hexagonal AlN (P6_3mc), nitrogen recoil atom, WZ, PKA coordinated by 4 Al, 192 atoms, 0 K, [0.45 -1 0.55 0.56] recoil, 32° to a PKA→bonded neighbor vector, impact parameter b = 1.0 Å for Al 1.6 Å downrange, single run, E_PKA = 22.6 eV
functional: RPBE on r²SCAN geometries
remark: not checked against measurements
max. PE over trajectory frames (perfect lattice taken as zero): 18.14 eV